CsNa2BiSe4 [I-42m] / r2SCAN / bulk modulus 18 GPa
hexagonal Co4InNi [P-6m2] / PET-OMat-S (machine-learned potential) / lowest optical phonon at the zone centre (negative if imaginary) 60.21 cm⁻¹
orthorhombic Hf3Zr2In3 [Immm], constrained to the Hf3Ti2In3 lattice / r2SCAN / mean distance to the nearest neighbour 2.997 Å / mean distance from the Zr site to its 12 nearest neighbours 3.079 Å
orthorhombic PbSnS2 [Amm2], +1% biaxial strain parallel to (001), zero out-of-plane strain / HSE06 / mean electron effective mass 0.22 electron masses
tetragonal MgCd2HgS4 [I-42m], uniaxially strained by +0.8% along [100] / HSE06 / computed band gap 2.2 eV
anticotunnite Li2O, +1.5% isotropic strain within the (100) plane / HSE06+BSE / binding energy of the lowest direct exciton 1.011 eV / energy of the lowest bright exciton 6.190 eV / refractive index at 589 nm with excitons 1.871 [experiment: unstrained Li2O (Fm-3m): refractive index 1.644 (at 589.3 nm, 293 K)]
monoclinic Ag4AlGa3S8 [C2] / HSE06 / mean electron effective mass 0.20 electron masses
orthorhombic Fe5Ir [Amm2] / SOGGA11 (remark: doubtful: the cell isn't fully relaxed) / volume 12 Å³ per atom
orthorhombic MgGeSe3 [Pnma] / HSE06 / computed band gap 0.3 eV
rhombohedral NiCd6 [R-3m] / PET-OMat-S (machine-learned potential) / volume 20 Å³ per atom
1T-Lu2CCl2 [P-3m1] / r2SCAN+D3(BJ) / mean electron effective mass 0.44 electron masses
monoclinic Lu2ScAlO6 [C2/m] / r2SCAN+D3(BJ)-ATM (remark: doubtful: it includes the strain energy of another functional's geometry) / formation energy -3.7 eV per atom